Calculations on SnGe5Pb2 (space group Cmm2) with LAK yield a calculated band gap of 0.00 eV.
Calculations on C3GeSi5Sn (space group Cm) with DFT (PBEsol) yield a K0 of 119 GPa.
With DFT (PBEsol), we obtain for Pt3Ta2 (space group I4/mmm) (remark: without LO-TO splitting) an ω_max(Γ) of 176 cm-1.
Calculations on SrCaSn2TeS3 (space group Pm) with HSE06 hybrid DFT yield a calculated band gap of 1.54 eV.